rhenium ditelluride (ReTe2), two-dimensional structure by GGA-PBEsol => calculated largest energy gap near the Fermi level 0.885 eV, calculated ε(lowest unoccupied) − ε(highest occupied) 0.885 eV